Calculated properties

## clean Ru(0001) surface, surface Ru atom (bonded to 9 Ru, and to Si of the adsorbate; level with the adsorbate-free surface's top heavy atom; one of 3 alike) beside reacted SiCl2 (split into ClSi (on Ru) and Cl (on Ru)), adsorption density 0.99 nm⁻²
r²SCAN+rVV10 results
remark: other products may be lower
length of the shortest ruthenium–ruthenium bond: 2.59 angstrom
d_max(Ru–Ru): 2.84 angstrom
substrate–adsorbate bond distance d(Ru–Si): 2.36 angstrom